DFT results

1. orthorhombic ordered PbSe0.8Te0.2 (Immm, no. 71), (1 0 0) slab, 8.7 Å thick film: r2SCAN ionization energy 4.57 eV
2. Sn3MgO4, neutral magnesium monovacancy in a sheet, 32 atoms/cell: LDA (remark: doubtful) ionization energy 5.16 eV
3. CaCO3-IIIb, (0 0 1) slab, 12.4 Å thick film: HSE06 ionization energy 7.05 eV
4. TlAcI, neutral thallium-on-iodine antisite defect in a sheet, 24 atoms/cell: HSE06 ionization energy 3.94 eV